{"formula": "H-terminated Si(110) (apart from the reaction site)", "case": "band of the Si-H stretch of SiH bonded to three Si (one mode per cell) at the reacting site after the step GeH4(g) → GeH3* + H* (at two bonded surface atoms (bare Si and bare Si)), cell area 1.3 nm²", "xc": "GGA-PBEsol", "remark": "the product may have lower forms", "harmonic vibrational frequency [cm⁻¹]": 2079}
{"formula": "amorphous SiO₂ with 4.1 OH/nm²", "case": "band of the N-C stretch of CH2 bonded to C and N (mixed with the N-C stretch of CH3 bonded to N; skeletal bend at Hf bonded to three N and O; one mode per cell) at the reacting site before the step O-H* + O-Hf(NEtMe)3* → (O)2Hf(NEtMe)2* + HNEtMe (earlier: Hf(NEtMe)4 binds at O-H and loses NEtMe as HNEtMe), cell area 1.5 nm²", "xc": "r2SCAN+rVV10", "remark": "such values missed their lab check in r2SCAN+rVV10; one small patch, and a learned potential made the glass", "harmonic vibrational frequency [cm⁻¹]": 1169}